Calculated properties

CuGe4Pt3Y2 (C222, orthorhombic), substitutional Ir on the Pt site (4-fold site), 1 in 9 by BEEF-vdW (remark: doubtful: it relaxed to a cell whose proportions differ from the given one's by over 8%) => energy of substitution 0.49 eV